| formula | symmetry | case | theory | result | measured |
|---|---|---|---|---|---|
| Li4TiS4 | Cmcm | - | HSE06 | computed smallest valence-to-conduction band separation at the same k-point 3.40 eV | - |
| orthorhombic europium rhodium silicide Eu2RhSi3 | Pmm2, no. 25 | - | r2SCAN | highest magnetic moment on any atom 6.75 Bohr magnetons; magnetisation μ_0M 0.01 T; abs(P(E_F)) 2 %; energetic preference for ferromagnetism over the lowest-lying alternative ordering -3 meV per magnetic atom | - |
| monoclinic lithium chromium vanadium oxide LiCrV6O8 | C2/m, no. 12 | - | r2SCAN+U | formation enthalpy -2.18 eV atom⁻¹ | - |
| monoclinic molybdenum oxide MoO3 | P21/m, no. 11 | ISPIN = 1 | r2SCAN+rVV10 | formation enthalpy -2.03 eV atom⁻¹ | MoO3 (orthorhombic, Pnma): formation enthalpy -745 kJ/mol (298 K) |
| rhombohedral lanthanum ruthenium iodide La8Ru4I3 | R-3m, no. 166 | - | r2SCAN+rVV10 | net magnetic moment μ 0.00 μB per atom | - |
| tetragonal cesium nickel chloride Cs3NiCl5 | I4/mcm, no. 140 | - | PBE | highest magnetic moment on any atom 1.43 Bohr magnetons; magnetisation μ_0M 0.07 T; energetic preference for ferromagnetism over the lowest-lying alternative ordering 0.0 meV per magnetic atom | - |
| RbTl4F5 | I-4 | - | PBE0 | computed smallest valence-to-conduction band separation at the same k-point 4.34 eV; calculated density 5.93 g/cm^3; energy relative to competing phases 63 meV atom⁻¹ | - |
| tetragonal BeGeF4 | P4/n, no. 85 | - | r2SCAN+rVV10 | volume 11.9 Å3/atom | - |